Simulation summary

1. LaScAs (P4/nmm): DFT (PBEsol) resistivity times mean free path, ρλ (in the basal plane) 12.76 10⁻¹⁶ Ω m², resistivity times mean free path, ρλ (along c) 29.46 10⁻¹⁶ Ω m², Poisson's ratio (Hill average) 0.308, longitudinal speed of sound in a polycrystal 4.330 km/s, transverse speed of sound in a polycrystal 2.281 km/s, elastic Debye temperature 263.5 K
2. Ru2Ni (I4/mmm, no. 139): DFT (r2SCAN) resistivity times mean free path, ρλ (in the basal plane) 4.238 10⁻¹⁶ Ω m², resistivity times mean free path, ρλ (along c) 8.026 10⁻¹⁶ Ω m²
3. TiZrIn (I4mm, no. 107): DFT (r2SCAN) resistivity times mean free path, ρλ (in the basal plane) 12.20 10⁻¹⁶ Ω m², resistivity times mean free path, ρλ (along c) 98.71 10⁻¹⁶ Ω m²
4. Ag2CuAl (P4mm, no. 99): DFT (r2SCAN) resistivity times mean free path, ρλ (in the basal plane) 9.592 10⁻¹⁶ Ω m², resistivity times mean free path, ρλ (along c) 11.33 10⁻¹⁶ Ω m²
5. NbCu (P63/mmc, no. 194): DFT (PBEsol) resistivity times mean free path, ρλ (in the basal plane) 22.26 10⁻¹⁶ Ω m², resistivity times mean free path, ρλ (along c) 24.97 10⁻¹⁶ Ω m²
6. ScTiCu (P4/nmm, no. 129): DFT (PBEsol) resistivity times mean free path, ρλ (in the basal plane) 7.909 10⁻¹⁶ Ω m², resistivity times mean free path, ρλ (along c) 18.54 10⁻¹⁶ Ω m², Poisson's ratio (Hill average) 0.323, longitudinal speed of sound in a polycrystal 5.422 km/s, transverse speed of sound in a polycrystal 2.774 km/s, elastic Debye temperature 361.2 K
7. BaSr3Pd (I4mm, no. 107): DFT (PBEsol) resistivity times mean free path, ρλ (in the basal plane) 57.84 10⁻¹⁶ Ω m², resistivity times mean free path, ρλ (along c) 35.79 10⁻¹⁶ Ω m², Poisson's ratio (Hill average) 0.229, longitudinal speed of sound in a polycrystal 2.804 km/s, transverse speed of sound in a polycrystal 1.663 km/s, elastic Debye temperature 154.3 K
8. AgCuAl2 (I-4m2, no. 119): BEEF-vdW resistivity times mean free path, ρλ (in the basal plane) 7.594 10⁻¹⁶ Ω m²
9. BaAuAlGe2 (I4mm, no. 107): DFT (PBEsol) resistivity times mean free path, ρλ (in the basal plane) 13.26 10⁻¹⁶ Ω m², resistivity times mean free path, ρλ (along c) 24.10 10⁻¹⁶ Ω m², Poisson's ratio (Hill average) 0.281, longitudinal speed of sound in a polycrystal 3.994 km/s, transverse speed of sound in a polycrystal 2.205 km/s, elastic Debye temperature 260.7 K
10. Nb2P3 (P-6m2, no. 187): DFT (PBEsol) resistivity times mean free path, ρλ (in the basal plane) 21.48 10⁻¹⁶ Ω m², Poisson's ratio (Hill average) 0.273, longitudinal speed of sound in a polycrystal 6.885 km/s, transverse speed of sound in a polycrystal 3.845 km/s, elastic Debye temperature 501.7 K
11. LaCuPdIn (R3m, no. 160): DFT (r2SCAN) resistivity times mean free path, ρλ (in the basal plane) 9.902 10⁻¹⁶ Ω m², resistivity times mean free path, ρλ (along c) 21.19 10⁻¹⁶ Ω m²
12. MgZnInSn (P3m1, no. 156): DFT (r2SCAN) resistivity times mean free path, ρλ (in the basal plane) 14.28 10⁻¹⁶ Ω m², resistivity times mean free path, ρλ (along c) 10.15 10⁻¹⁶ Ω m²
13. Ga2C (P-3m1), on the lattice of Al2C: DFT (r2SCAN) resistivity times mean free path, ρλ (in the basal plane) 12.63 10⁻¹⁶ Ω m², resistivity times mean free path, ρλ (along c) 14.15 10⁻¹⁶ Ω m²
14. ZnTaN2 (P4/mmm, no. 123), same cell size and shape as MgTaN2: DFT (r2SCAN) resistivity times mean free path, ρλ (in the basal plane) 10.70 10⁻¹⁶ Ω m², resistivity times mean free path, ρλ (along c) 12.76 10⁻¹⁶ Ω m²
15. TiTaN (P4/mmm, no. 123): DFT (r2SCAN) resistivity times mean free path, ρλ (in the basal plane) 14.71 10⁻¹⁶ Ω m², resistivity times mean free path, ρλ (along c) 15.44 10⁻¹⁶ Ω m²
16. TaW2Ga (P4/mmm, no. 123), same cell size and shape as TaV2Ga: DFT (PBEsol) resistivity times mean free path, ρλ (in the basal plane) 12.86 10⁻¹⁶ Ω m², resistivity times mean free path, ρλ (along c) 6.123 10⁻¹⁶ Ω m²
17. Au (Fm-3m), -3% biaxial strain in the (111) plane: r2SCAN+rVV10 resistivity times mean free path, ρλ (in the basal plane) 8.218 10⁻¹⁶ Ω m², resistivity times mean free path, ρλ (along c) 8.629 10⁻¹⁶ Ω m², mean in-plane stress, positive in tension -6.926 GPa
18. B2 RuAl, -3.6% uniaxial deformation along [001], cell otherwise fixed: DFT (r2SCAN) resistivity times mean free path, ρλ (in the basal plane) 5.673 10⁻¹⁶ Ω m², resistivity times mean free path, ρλ (along c) 5.056 10⁻¹⁶ Ω m², energy relative to the unstrained cell 20.37 meV/atom, uniaxial stress, positive in tension -14.40 GPa
19. BaCaLa2Rh (P4/mmm, no. 123): DFT (PBEsol) resistivity times mean free path, ρλ (in the basal plane) 19.11 10⁻¹⁶ Ω m², resistivity times mean free path, ρλ (along c) 26.55 10⁻¹⁶ Ω m², Poisson's ratio (Hill average) 0.290, longitudinal speed of sound in a polycrystal 3.258 km/s, transverse speed of sound in a polycrystal 1.773 km/s, elastic Debye temperature 177.4 K
20. PdSn (P63/mmc), on the lattice of AuSn: DFT (r2SCAN) resistivity times mean free path, ρλ (in the basal plane) 8.147 10⁻¹⁶ Ω m², resistivity times mean free path, ρλ (along c) 16.41 10⁻¹⁶ Ω m²
21. ScMgAu2 (P4/mmm, no. 123): DFT (PBEsol) resistivity times mean free path, ρλ (in the basal plane) 10.56 10⁻¹⁶ Ω m², resistivity times mean free path, ρλ (along c) 8.063 10⁻¹⁶ Ω m², Poisson's ratio (Hill average) 0.339, longitudinal speed of sound in a polycrystal 3.683 km/s, transverse speed of sound in a polycrystal 1.815 km/s, elastic Debye temperature 230.7 K
22. HfRh2Ga (I4/mmm, no. 139): DFT (PBEsol) resistivity times mean free path, ρλ (in the basal plane) 90.22 10⁻¹⁶ Ω m², resistivity times mean free path, ρλ (along c) 5.775 10⁻¹⁶ Ω m², Poisson's ratio (Hill average) 0.336, longitudinal speed of sound in a polycrystal 4.994 km/s, transverse speed of sound in a polycrystal 2.485 km/s, elastic Debye temperature 336.1 K
23. ZrAgIn2 (P4/mmm): DFT (r2SCAN) resistivity times mean free path, ρλ (in the basal plane) 19.53 10⁻¹⁶ Ω m², resistivity times mean free path, ρλ (along c) 14.14 10⁻¹⁶ Ω m²
24. VGe2 (I4/mmm, no. 139): DFT (PBEsol) resistivity times mean free path, ρλ (in the basal plane) 11.66 10⁻¹⁶ Ω m², resistivity times mean free path, ρλ (along c) 16.16 10⁻¹⁶ Ω m²